Calculated properties

At the DFT-HSE06 level, a Sn_Al center in rhombohedral Al2Co3Mo3 [R32] (1 out of 8) shows a density of states within about 0.4 eV of the Fermi energy of 0.609 states/eV per atom.
At the DFT-PBEsol level, a P_O center in tetragonal Hf2N2O [I4/mmm] (1 out of 5) shows a M_tot per cell of 1 Bohr magnetons and a largest on-site spin moment of 0.309 Bohr magnetons.
At the MACE-MPA-0 (machine-learned potential) level, triclinic Cu5Pt4Co [P-1] shows a lowest zone-centre optic mode frequency (negative when imaginary) of 71.62 1/cm.
At the DFT-r2SCAN level, Sr substituting for La in LaAl3O6 [C2/c] (1 in 4) shows a M_tot per cell of 1 Bohr magnetons and a largest on-site spin moment of 0.363 Bohr magnetons.
According to DFT-r2SCAN, a Ti_V center (next to 1 Al, 7 Cr and 6 V) in monoclinic AlCr5V6 [C2/m] (1 out of 12) has a substitution energy of 0.4 eV.
At the DFT-r2SCAN level, an In_Al center (site 3 of 5) in tetragonal titanium trialuminide [I4/mmm] (4.17% In doping) shows a density of states within about 0.4 eV of the Fermi energy of 0.365 states/eV per atom.
At the DFT-r2SCAN level, monoclinic Lu2SiGeO7 [Cm] (remark: doubtful: two programs disagree under PBEsol) shows a mean interatomic distance between germanium and its 4 nearest neighbouring atoms of 1.743 angstrom.
At the BEEF-vdW level, a Lu_Mo center in WC-type molybdenum monocarbide (1 out of 18) shows a density of states within about 0.4 eV of the Fermi energy of 0.353 states/eV per atom.
At the PBEsol+DMFT level, a Cu_Ni center (site 2 of 5) in tetragonal Ni5CoFe5Mn [P4mm] (20% Cu doping) shows a largest long-lived d-shell local moment in the paramagnetic state of 2.080 Bohr magnetons and a largest unscreened (instantaneous) d-shell local moment of 2.495 Bohr magnetons.
At the DFT-r2SCAN level, the (110) facet of tetragonal magnesium boron nitride [P4/mmm] (film 6.5 angstroms in thickness) shows an EA of 3.0 eV.
At the BLYP level, a neutral Pt_Fe center (site 2 of 3) in tetragonal Al4PtFe3 [P4/mmm] (32-atom host supercell) (remark: doubtful) shows a M_tot per cell of 2.19 Bohr magnetons.
At the optB88-vdW level, orthorhombic Ag2SrBaAsSb [Imm2] (remark: doubtful: it includes the strain energy of another functional's geometry) shows an enthalpy of mixing ΔH_mix from the P-6m2 end members Ba2Ag2AsSb and Sr2Ag2AsSb of 8.389 meV per atom.
At the PET-MAD-S 1.6 (machine-learned potential) level, tetragonal Na5BrI4 [I4/mmm] shows an average volume per atom of 32 A^3/atom.
At the DFT-HSE06 level, rhombohedral WRbCl6 [R-3m] (remark: doubtful: a missing or small moment may come from starting with too little spin, or none) shows a calculated band gap of 0.0 eV.
According to DFT (LDA), the (101) surface of MgIn2Po4 [I-42m] (5.7 Å film) (remark: doubtful: it includes the strain energy of another functional's geometry) has a surface energy σ of 0.3 J/m².
At the DFT-PBEsol level, the (11-20) facet of rhombohedral In2Sc2S [R-3m] (film 8.7 angstroms in thickness) shows an electron work function of 3.2 eV.
At the DFT-HSE06 level, the (100) facet of monoclinic Al6Ni3PtCo2 [P2/m] (film 6.1 angstroms in thickness) shows a calculated band gap of 0.0 eV.
At the HISS level, Fe substituting for In in L12 Pt3In [Pm-3m] (1 in 8) shows a density of states within about 0.4 eV of the Fermi energy of 0.319 states/eV per atom, a spin polarization near the Fermi level of -21.19 % and a largest on-site spin moment of 3.928 Bohr magnetons.
At the MACE-MPA-0 (machine-learned potential) level, tetragonal SnIr2U2 [P4/mbm] shows a formation energy of -0.5 eV/atom.
At the LDA (VWN) level, a neutral v_Pt center (next to 12 Pt) in tetragonal Pt7Mo [I4/mmm] (40-atom host supercell) shows a density of states within about 0.4 eV of the Fermi energy of 1.161 states/eV per atom.
At the SevenNet-l3i5 (machine-learned potential) level, monoclinic GdO2 [C2/m] shows an average volume per atom of 14 A^3/atom.
According to DFT-PBEsol, a Fe_V center in rhombohedral VTi3HfN5 [R3m] (1 out of 4) (remark: doubtful: two programs disagree under PBEsol) has a density of states within about 0.4 eV of the Fermi energy of 0.430 states/eV per atom, a M_tot per cell of 3.943 Bohr magnetons and a largest on-site spin moment of 2.901 Bohr magnetons.
At the r2SCAN+rVV10 level, a Hg_Li center (9-fold site) in hexagonal lithium antimonide [P63/mmc] (4.17% Hg doping) (remark: doubtful: the moment doesn't fit the electron count, so bands are partly filled on this k-mesh) shows a M_tot per cell of 0.630 Bohr magnetons and a largest on-site spin moment of 0.085 Bohr magnetons.
At the DFT-PBEsol level, Pt substituting for Ni in Ti2Ni [Fd-3m] (1 in 8) shows a substitution energy of -1.2 eV.